DFT results

Calculations on AlNiHf in No. 189 with HSE yield a density of states within about 0.4 eV of the Fermi level of 0.288 states/eV per atom. Calculations on a Sr substitutional on Rb (SrRb) in vacancy-ordered double perovskite rubidium hexachloroplatinate (1 in 8) with HSE yield a calculated widest gap near the Fermi level of 2.984 eV and a calculated gap between filled and empty levels of 0.000 eV. Calculations on Sn substituting for Ge in GdCuGe in P63/mmc (1 in 8) with MACE-MPA-0 (machine-learned potential) yield a substitution energy of 0.52 eV. With r2SCAN+D4, we obtain for a Sr substitutional on Cs (SrCs) (19-fold site) in GaNaCs₂F₆ in No. 166 (1 in 8) a net spin moment of the cell of 1 μB. Calculations on a Si substitutional on C (Si_C) in SnV₄C₂Se in No. 187 (1 in 8) with GGA-PBEsol yield a density of states within about 0.4 eV of the Fermi level of 0.719 states/eV per atom. Calculations on neutral interstitial H (Hᵢ) in GaPdLa in No. 187 (36-atom cell, from the pure elements) with GGA-PBEsol yield a formation energy of -0.40 eV. Calculations on a neutral Te vacancy (site 4 of 6) in MgCd2Zn3Te6 in Pm (24-atom cell, from the pure elements) with rMS-RPBEl (remark: doubtful: it includes the strain energy of another functional's geometry) yield a formation energy of 2.46 eV. Calculations on NiCo₂PtGe₄ in No. 6 with DFT-LDA yield a calculated band gap of 0.00 eV. With HSE, we obtain for a S substitutional on Br (SBr) (site 1 of 2) in SnAg₂GeBr₆ in No. 146 (1 in 18) (remark: doubtful: it includes the strain energy of another functional's geometry) a substitution energy of 1.67 eV. With HSE, we obtain for Zn₄NiZr₅ (110) in No. 123 (9.2 Å film) (remark: doubtful: it includes the strain energy of another functional's geometry) a surface energy of 1.75 J/m2. Calculations on SnCs₂Cl₃Br (100) in No. 107 (13.7 Å film) with r²SCAN yield an ionization energy of 4.54 eV. Calculations on W₂Nb (101̄0) in No. 164 (15.6 Å film) with WC yield a work function of 4.27 eV. Calculations on CdMgRb₂F₆ (110) in No. 225 (11.9 Å film) with HSE12s yield a calculated band gap of 5.47 eV. With BEEF-vdW, we obtain for CuAgAsO₄ in No. 82 a largest spin moment on one atom of 0.548 μB. With r²SCAN, we obtain for a neutral Sc vacancy defect (VSc) (site 3 of 3) in ZrSc₅Sb₆ in No. 12 (48-atom cell, from the pure elements) a formation energy of 3.03 eV. Calculations on neutral interstitial Li (Liᵢ) in KFrCl₂ in No. 166 (28-atom cell, from the pure elements) with r²SCAN yield a formation energy of 1.56 eV. Calculations on manganese titanate (100) in No. 62 (10.6 Å film) with HSE (remark: not the ground state) yield an ionization energy of 5.94 eV. Calculations on a Pd substitutional on Sn (Pd_Sn) in A15 SnV₃ (1 in 8) with r2SCAN+rVV10 yield a density of states within about 0.4 eV of the Fermi level of 1.194 states/eV per atom. With DFT-LDA, we obtain for Sn3SiSe6O2 in C222 a calculated band gap of 0.00 eV. Calculations on V₈N (100) in No. 136 (12.9 Å film) with HISS yield a calculated band gap of 0.00 eV. Calculations on CrKSeTe in No. 160 with GGA-PBEsol yield a volume of 25.4 Å³/atom. Calculations on Sb substituting for Si in CsCl-type RuSi in Pm-3m (1 in 16) with SevenNet-l3i5 (machine-learned potential) yield a substitution energy of 2.40 eV. Calculations on Cu₆Pt in No. 2 with MACE-MPA-0 (machine-learned potential) yield a volume of 12.6 Å³/atom. Calculations on Sn₅Ge₅Si₂ in No. 156 with HISS yield a calculated gap between filled and empty levels of 0.000 eV.